First-principles data

Formula  Space group  Method  Result
CoO$_6$PSb  Fddd, No. 70  r2SCAN+U+rVV10  volumetric mass density 4.97 g/cm^3; signed distance to the hull of all other phases (positive above) 103 meV per atom
AlCr$_2$N$_4$Ti  P3m1, No. 156  r²SCAN  volumetric mass density 5.01 g/cm^3; signed distance to the hull of all other phases (positive above) 110 meV per atom; E$_{coh}$ 5.52 eV atom⁻¹; Fermi-level density of states 0.26 per eV per atom